lithium calcium arsenide LiCaAs in Pnma, at 600 kelvin / r2SCAN meta-GGA / lattice thermal conductivity κ_L in the a direction 2.6 W/(m K) / lattice thermal conductivity κ_l in the b direction 2.9 W/(m K) / lattice thermal conductivity along [001] 1.9 W/(m K)
CaMn3O(PO4)3 in P21/m, at 600 K / r2SCAN+U / lattice thermal conductivity κ_L in the a direction 1.0 W/(m K) / lattice thermal conductivity κ_l in the b direction 2.4 W/(m K) / lattice thermal conductivity along [001] 1.3 W/(m K)
cubic BaSnO3 in Pm-3m, at 600 K / r2SCAN meta-GGA / κ_lat 4.0 W/(m K) / isotopically pure lattice thermal conductivity 4.1 W/(m K) / lattice thermal conductivity κ_L for 100 nm grains 3.4 W/(m K) / phonon thermal diffusivity 1.5 mm²/s / ρc_v 2.78 MJ/(m³ K) / heat-capacity-weighted anharmonic phonon linewidth as a percentage of frequency 5.5
SrGaGeH in P3m1, at 300 kelvin / r2SCAN meta-GGA / κ_lat 8.6 W/(m K) / isotopically pure lattice thermal conductivity 8.9 W/(m K) / lattice thermal conductivity κ_L for 100 nm grains 6.2 W/(m K) / phonon thermal diffusivity 5.2 mm²/s / ρc_v 1.67 MJ/(m³ K) / heat-capacity-weighted anharmonic phonon linewidth as a percentage of frequency 0.88
copper nickel fluoride CuNiF6 in R-3, at 600 kelvin / r2SCAN+U / lattice thermal conductivity κ_L in the a direction 4.9 W/(m K) / lattice thermal conductivity κ_l in the b direction 4.9 W/(m K) / lattice thermal conductivity along [001] 7.1 W/(m K)
aluminum chromium sulfide Al3CrS6 in R3, at 600 kelvin / r2SCAN meta-GGA / κ_lat 3.5 W/(m K) / isotopically pure lattice thermal conductivity 3.5 W/(m K) / lattice thermal conductivity κ_L for 100 nm grains 2.9 W/(m K) / phonon thermal diffusivity 1.6 mm²/s / ρc_v 2.26 MJ/(m³ K) / heat-capacity-weighted anharmonic phonon linewidth as a percentage of frequency 3.2
mercury cadmium telluride HgCd2Te3 in Cmc21, at 300 kelvin / r2SCAN+rVV10 / lattice thermal conductivity κ_L in the a direction 0.77 W/(m K) / lattice thermal conductivity κ_l in the b direction 0.76 W/(m K) / lattice thermal conductivity along [001] 0.93 W/(m K)
CuInGeS4 in I-4, at 300 K / r2SCAN meta-GGA / lattice thermal conductivity κ_L in the a direction 6.5 W/(m K) / lattice thermal conductivity κ_l in the b direction 6.5 W/(m K) / lattice thermal conductivity along [001] 10 W/(m K)
Ga5As3S3 in Pmm2, at 600 kelvin / r2SCAN meta-GGA / κ_lat 6.0 W/(m K) / isotopically pure lattice thermal conductivity 6.0 W/(m K) / lattice thermal conductivity κ_L for 100 nm grains 3.5 W/(m K) / phonon thermal diffusivity 3.4 mm²/s / ρc_v 1.77 MJ/(m³ K) / heat-capacity-weighted anharmonic phonon linewidth as a percentage of frequency 2.2
BaAl(BO3)F2 in P-62c, at 300 kelvin / r2SCAN meta-GGA / κ_lat 3.1 W/(m K) / isotopically pure lattice thermal conductivity 3.1 W/(m K) / lattice thermal conductivity κ_L for 100 nm grains 2.5 W/(m K) / phonon thermal diffusivity 1.3 mm²/s / ρc_v 2.37 MJ/(m³ K) / heat-capacity-weighted anharmonic phonon linewidth as a percentage of frequency 2.2
Mg2(BO3)F in Pnma, at 600 kelvin / r2SCAN meta-GGA / κ_lat 5.0 W/(m K) / isotopically pure lattice thermal conductivity 5.1 W/(m K) / lattice thermal conductivity κ_L for 100 nm grains 4.4 W/(m K) / phonon thermal diffusivity 1.3 mm²/s / ρc_v 3.71 MJ/(m³ K) / heat-capacity-weighted anharmonic phonon linewidth as a percentage of frequency 3.6
Sc2CF2 in P-3m1, at 300 kelvin / r2SCAN+rVV10 / κ_lat 10 W/(m K) / isotopically pure lattice thermal conductivity 10 W/(m K) / lattice thermal conductivity κ_L for 100 nm grains 8.3 W/(m K) / phonon thermal diffusivity 3.8 mm²/s / ρc_v 2.73 MJ/(m³ K) / heat-capacity-weighted anharmonic phonon linewidth as a percentage of frequency 2.3
Ca2MnSbO6 in P-1, at 600 K / r2SCAN+U / lattice thermal conductivity κ_L in the a direction 2.9 W/(m K) / lattice thermal conductivity κ_l in the b direction 2.7 W/(m K) / lattice thermal conductivity along [001] 3.3 W/(m K)
magnesium zinc sulfide MgZn3S4 in Pm, at 600 kelvin / r2SCAN meta-GGA / κ_lat 7.1 W/(m K) / isotopically pure lattice thermal conductivity 7.2 W/(m K) / lattice thermal conductivity κ_L for 100 nm grains 3.7 W/(m K) / phonon thermal diffusivity 3.6 mm²/s / ρc_v 1.98 MJ/(m³ K) / heat-capacity-weighted anharmonic phonon linewidth as a percentage of frequency 3.5
Mg2FeH6 in Fm-3m, at 300 K / r2SCAN meta-GGA / κ_lat 7.5 W/(m K) / isotopically pure lattice thermal conductivity 7.6 W/(m K) / lattice thermal conductivity κ_L for 100 nm grains 6.2 W/(m K) / phonon thermal diffusivity 2.8 mm²/s / ρc_v 2.71 MJ/(m³ K) / heat-capacity-weighted anharmonic phonon linewidth as a percentage of frequency 6.8
barium strontium copper oxide BaSrCuO3 in C2/m, at 600 kelvin / r2SCAN meta-GGA / κ_lat 2.8 W/(m K) / isotopically pure lattice thermal conductivity 2.8 W/(m K) / lattice thermal conductivity κ_L for 100 nm grains 2.1 W/(m K) / phonon thermal diffusivity 1.1 mm²/s / ρc_v 2.54 MJ/(m³ K) / heat-capacity-weighted anharmonic phonon linewidth as a percentage of frequency 6.1